Calculated properties

According to r2SCAN+rVV10, trigonal MnNb$_{2}$S$_{4}$Se$_{2}$ [P3m1] (spins ferromagnetic) (remark: doubtful: it includes the strain energy of another functional's geometry) has an energy of formation of -1.0 eV/atom.

According to HSE, monoclinic Y$_{4}$CuO$_{7}$ [C2/m] has an energy of formation of -3.1 eV/atom.